{"compound": "AlCl* on Pt(111)", "system": "surface cell area 1.29 nm²", "method": "rev-vdW-DF2", "work function (12.4 per nm²) [eV]": 4.52, "mean Bader charge per adsorbate (12.4 per nm²) [e]": 1.29}
{"compound": "an adlayer of atomic Si on Si-terminated hexagonal MoSi2(10-11)", "system": "1.07 nm² cell", "method": "rev-vdW-DF2", "work function (15.0 per nm²) [eV]": 4.59, "mean Bader charge per adsorbate (15.0 per nm²) [e]": 0.03}